With r2SCAN+rVV10, we obtain for Sr2MgP2 in Cmc21 (at 300 K) a lattice thermal conductivity (κl) along [100] of 4.8 W/mK, a κL,b of 2.7 W/mK and a κL along c of 3.4 W/mK.

Calculations on TiPtO₄ in I4₁md (at 600 K) with r2SCAN yield a κph of 6.6 W/mK, a κL (isotopically pure) of 6.6 W/mK, a phonon thermal conductivity κph in grains of size 100 nm of 5.0 W/mK, a lattice component of thermal diffusivity of 1.9 mm²/s, a ρc_v of 3.53 MJ/(m³ K) and an anharmonic linewidth/frequency (heat-capacity-weighted, %) of 3.5.

With r2SCAN+rVV10, we obtain for Sn2P2S6 in Pc (at 300 K) a κph of 0.67 W/mK, a κL (isotopically pure) of 0.67 W/mK, a phonon thermal conductivity κph in grains of size 100 nm of 0.55 W/mK, a lattice component of thermal diffusivity of 0.44 mm²/s, a ρc_v of 1.54 MJ/(m³ K) and an anharmonic linewidth/frequency (heat-capacity-weighted, %) of 5.3. As measured, it has a thermal conductivity of 0.5 W/(m K) (single crystal, 298 K, component along Cartesian axis 1).

With r2SCAN+U, we obtain for NiSrTeO₆ in P312 (at 300 K) a κph of 11 W/mK, a κL (isotopically pure) of 11 W/mK, a phonon thermal conductivity κph in grains of size 100 nm of 7.0 W/mK, a lattice component of thermal diffusivity of 4.6 mm²/s, a ρc_v of 2.27 MJ/(m³ K) and an anharmonic linewidth/frequency (heat-capacity-weighted, %) of 0.75.

Calculations on WScN₃ in P2₁/m (at 300 K) with r2SCAN yield a κph of 16 W/mK, a κL (isotopically pure) of 16 W/mK, a phonon thermal conductivity κph in grains of size 100 nm of 8.1 W/mK, a lattice component of thermal diffusivity of 7.3 mm²/s, a ρc_v of 2.14 MJ/(m³ K) and an anharmonic linewidth/frequency (heat-capacity-weighted, %) of 1.4.

With r2SCAN+rVV10, we obtain for MgSe in P63/m (at 300 K) a κph of 4.1 W/mK, a κL (isotopically pure) of 4.2 W/mK, a phonon thermal conductivity κph in grains of size 100 nm of 2.5 W/mK, a lattice component of thermal diffusivity of 3.4 mm²/s, a ρc_v of 1.21 MJ/(m³ K) and an anharmonic linewidth/frequency (heat-capacity-weighted, %) of 1.3.

With r2SCAN+rVV10, we obtain for WMo3S8 in P-6m2 (at 600 K) a κph of 42 W/mK, a κL (isotopically pure) of 47 W/mK, a phonon thermal conductivity κph in grains of size 100 nm of 20 W/mK, a lattice component of thermal diffusivity of 19 mm²/s, a ρc_v of 2.19 MJ/(m³ K) and an anharmonic linewidth/frequency (heat-capacity-weighted, %) of 0.40.

With r2SCAN+U, we obtain for Ag4Ni3Sb2O10 in C2/m (at 300 K) a κph of 14 W/mK, a κL (isotopically pure) of 14 W/mK, a phonon thermal conductivity κph in grains of size 100 nm of 7.3 W/mK, a lattice component of thermal diffusivity of 5.6 mm²/s, a ρc_v of 2.44 MJ/(m³ K) and an anharmonic linewidth/frequency (heat-capacity-weighted, %) of 1.3.

With r2SCAN, we obtain for Zr₃GeO₈ in I4̄2m (at 300 K) a κph of 4.6 W/mK, a κL (isotopically pure) of 4.6 W/mK, a phonon thermal conductivity κph in grains of size 100 nm of 3.8 W/mK, a lattice component of thermal diffusivity of 1.7 mm²/s, a ρc_v of 2.77 MJ/(m³ K) and an anharmonic linewidth/frequency (heat-capacity-weighted, %) of 2.3.

With r2SCAN, we obtain for Zr₂LaF₁₁ in Ibam (at 300 K) a lattice thermal conductivity (κl) along [100] of 1.3 W/mK, a κL,b of 1.1 W/mK and a κL along c of 0.70 W/mK.

Calculations on FeSrNaF₆ in P2₁2₁2₁ (at 300 K) with r2SCAN+U yield a κph of 0.84 W/mK, a κL (isotopically pure) of 0.84 W/mK, a phonon thermal conductivity κph in grains of size 100 nm of 0.81 W/mK, a lattice component of thermal diffusivity of 0.34 mm²/s, a ρc_v of 2.49 MJ/(m³ K) and an anharmonic linewidth/frequency (heat-capacity-weighted, %) of 7.7.

With r2SCAN+rVV10, we obtain for BiAgY₄S₈ in R3m (at 600 K) a lattice thermal conductivity (κl) along [100] of 0.93 W/mK, a κL,b of 0.93 W/mK and a κL along c of 0.90 W/mK.